Within r²SCAN+rVV10, the reaction Si-N + H2 → Si-H + H-N of one molecule with one Si-N bond in a-SiOCN (11 at.% H, Si40O40N18C10H14 supercell) (at one 1.73 Å bond picked as typical, with the attacked Si bonded to 2 O, 1 N and 1 C, and the leaving N to 3 Si at angles of 116° and 118° to the bond, in the product) (remark: the glass is a bond-switching model; the attacked bond doesn't fully break) is found to have a separation between the Si under attack and the departing N of 2.09 angstrom, a Si(attacked)–H(attacking, from the molecule) distance of 1.50 angstrom, an interatomic distance between the reacting molecule's attacking H and the migrating H of 3.20 angstrom and a r(leaving N···transferred H) of 1.03 angstrom. The reaction Si-N + H2O → Si-OH + H-N of one molecule with one Si-N bond in hydrogenated amorphous silicon nitride (a-SiN:H, 20 at.% H, Si44N62H26 supercell) (at one 1.74 Å bond picked for a low transition state, with the attacked Si bonded to 4 N, and the leaving N to 1 H and 2 Si at angles of 115° and 124° to the bond, in the product) was studied in r²SCAN+rVV10 (remark: the glass is a bond-switching model; the attacked bond doesn't fully break), where its separation between the Si under attack and the departing N equals 1.99 angstrom, its r(Si_attacked–O_molecule) equals 1.69 angstrom, its O(molecule)–H(transferred) distance equals 2.14 angstrom and its r(leaving N···transferred H) equals 1.03 angstrom. The reaction Si-N + HF → Si-F + H-N of one molecule with one Si-N bond in a-SiBCN (8 at.% H, Si28B24N54C8H10 supercell) (product structure, from one representative bond of length 1.78 Å between the attacked Si (bound to 4 N) and the departing N (bound to 3 Si, at 111° and 122° to the bond)) was studied in r²SCAN+rVV10 (remark: the glass is a bond-switching model), where its separation between the Si under attack and the departing N equals 2.99 angstrom, its r(Si_attacked–F_molecule) equals 1.65 angstrom, its F(molecule)–H(transferred) distance equals 2.62 angstrom and its r(leaving N···transferred H) equals 1.02 angstrom. The reaction Si-N + HBr → Si-Br + H-N of one molecule with one Si-N bond in a-SiCN:H (39 at.% H, Si36N22C28H54) (at one 1.77 Å bond picked as typical, with the attacked Si bonded to 3 N and 1 C, and the leaving N to 3 Si at angles of 118° and 122° to the bond, in the product) was studied in r²SCAN+rVV10 (remark: the glass is a bond-switching model), where its separation between the Si under attack and the departing N equals 3.46 angstrom, its r(Si_attacked–Br_molecule) equals 2.31 angstrom, its Br(molecule)–H(transferred) distance equals 4.28 angstrom and its r(leaving N···transferred H) equals 1.02 angstrom.